Simulation summary

When an O atom (bonded to 3 In and 1 Ga; 2.81 Å from the defect) at interstitial H (charge -1; as a hydroxyl; nearest metals Ga at 2.4 Å, In at 2.7 Å, In at 2.8 Å, Ga at 2.8 Å and In at 3.0 Å) in indium gallium oxide (amorphous, 2 In per 1 Ga) is calculated with HSE06 on r2SCAN geometries (remark: such values missed their lab check; a learned potential made the glass; it may ionize in a larger cell; metals trap two of the electrons, and in HSE06 such forms are almost never as stable as charge +1), the ¹⁷O NMR quadrupolar coupling parameter C_Q is 2.29 MHz.
When an O atom (bonded to 3 Ga at 1.84 to 1.91 Å) in amorphous In-Ga-Zn-O (In:Ga:Zn = 1:4:1) (sample 5, generated by quenching, no defect introduced) is calculated with LAK on r2SCAN geometries (remark: such values missed their lab check; a learned potential made the glass), the ¹⁷O NMR quadrupolar coupling parameter C_Q is 5.75 MHz.
When an O atom (bonded to 2 In, 1 Ga and 1 Zn; to 2 In and 1 Ga without the defect; 2.99 Å from the defect) at an O vacancy holding two H (charge 0; as two H on metals; the missing O was bonded to 2 In and 2 Zn; nearest metals In at 2.0 Å, Zn at 2.0 Å, Zn at 2.2 Å, In at 2.7 Å and Ga at 3.3 Å) in amorphous InGaZnO4 (cooled at 3 K/ps) is calculated with HSE06 on r2SCAN geometries (remark: such values missed their lab check; a learned potential made the glass), the ¹⁷O NMR quadrupolar coupling parameter C_Q is -2.68 MHz.
We ran LAK on r2SCAN geometries on an O atom (bonded to 3 Ga; 3.06 Å from the defect) at an O vacancy (charge 0; the missing O was bonded to 2 Ga and 1 Zn; nearest metals Ga at 1.5 Å, Ga at 1.7 Å, Zn at 2.6 Å, Zn at 3.2 Å and Ga at 3.6 Å) in gallium zinc oxide (amorphous, 2 Ga per 1 Zn) (remark: such values missed their lab check; a learned potential made the glass) and found that its ¹⁷O NMR quadrupolar coupling parameter C_Q is 5.58 MHz.
We ran r²SCAN on an O atom (bonded to 1 In and 2 Ga; 2.26 Å from the defect) at interstitial H (charge -1; as a hydroxyl; nearest metals Ga at 2.4 Å, In at 2.8 Å, Ga at 2.9 Å, Ga at 3.1 Å and Ga at 3.4 Å) in amorphous In-Ga oxide (In:Ga = 1:2) (remark: such values missed their lab check; a learned potential made the glass; metals trap two of the electrons, and in HSE06 such forms are almost never as stable as charge +1) and found that its ¹⁷O NMR quadrupolar coupling parameter C_Q is 5.25 MHz and its EFG tensor asymmetry is 0.58.
We ran r²SCAN on an O atom (bonded to 1 Ga and 3 Zn; 2.84 Å from the defect) at interstitial H (charge -1; as H on metal; nearest metals Ga at 1.6 Å, Zn at 2.1 Å, Ga at 2.9 Å, Zn at 3.0 Å and Zn at 3.3 Å) in gallium zinc oxide (amorphous, 1 Ga per 1 Zn) (remark: such values missed their lab check; a learned potential made the glass; usually not the lowest form at this charge) and found that its ¹⁷O NMR quadrupolar coupling parameter C_Q is 2.41 MHz and its EFG tensor asymmetry is 0.72.
When an O atom (bonded to 2 In and 2 Zn; 3.60 Å from the defect) at interstitial H (charge -1; as a hydroxyl; nearest metals Zn at 2.5 Å, Zn at 2.6 Å, In at 2.7 Å, In at 2.7 Å and In at 2.8 Å) in amorphous In-Zn oxide (In:Zn = 5:1) is calculated with LAK on r2SCAN geometries (remark: such values missed their lab check; a learned potential made the glass; it may ionize in a larger cell; metals trap two of the electrons, and in HSE06 such forms are almost never as stable as charge +1), the ¹⁷O NMR quadrupolar coupling parameter C_Q is -2.34 MHz.
We ran r2SCAN with semicore states on an O atom (bonded to 2 In and 2 Ga at 1.89 to 2.52 Å) in amorphous In-Ga-Zn-O (In:Ga:Zn = 2:3:1) (sample 8, generated by quenching, no defect introduced) (remark: such values missed their lab check; a learned potential made the glass) and found that its ¹⁷O NMR quadrupolar coupling parameter C_Q is 3.54 MHz.
When an O atom (bonded to 1 In and 2 Ga at 1.82 to 2.14 Å) (the lower in coupling of 2 such) in indium gallium oxide (amorphous, 1 In per 5 Ga) (sample 6, generated by quenching, no defect introduced) is calculated with r2SCAN with semicore states (remark: such values missed their lab check; a learned potential made the glass), the ¹⁷O NMR quadrupolar coupling parameter C_Q is 5.27 MHz.
We ran HSE06 on r2SCAN geometries on an O atom (bonded to 1 In and 3 Zn; 3.83 Å from the defect) at interstitial H (charge +1; as a hydroxyl; nearest metals Zn at 2.3 Å, Zn at 2.4 Å, Ga at 2.5 Å, Zn at 2.6 Å and Ga at 2.7 Å) in amorphous In-Ga-Zn oxide (In:Ga:Zn = 1:3:6) (remark: such values missed their lab check; a learned potential made the glass; the sign means little, as η is near 1) and found that its ¹⁷O NMR quadrupolar coupling parameter C_Q is -2.99 MHz.